Formula	System	Theory	Remark	Result
hydroxylated wurtzite ZnO(0001), with 5.6 bridging OH per nm²	I atom (bonded to Si; accepting an H bond from O) of intact adsorbed SiH2I2, coverage 0.92 per nm²	HSE06 ΔSCF on r2SCAN+rVV10 geometries	not checked against measurements; the slab has an unscreened polarization field; at best metastable, as a reacted form is lower; a bond of the surface opens	chemical shift ΔE_b of the iodine 3d5/2 binding energy relative to iodine bonded to silicon in SiH2I2 vapour -4.87 eV
bare monoclinic HfO2(-111)	I atom (bonded to Hf, and to Hf of the surface; I-Hf 2.93 Å, I-surface Hf 3.18 Å) of intact adsorbed HfI4, coverage 0.76 per nm²	HSE06 ΔSCF on r2SCAN+rVV10 geometries	not checked against measurements	chemical shift ΔE_b of the iodine 3d5/2 binding energy relative to iodine bonded to hafnium in HfI4 vapour -2.10 eV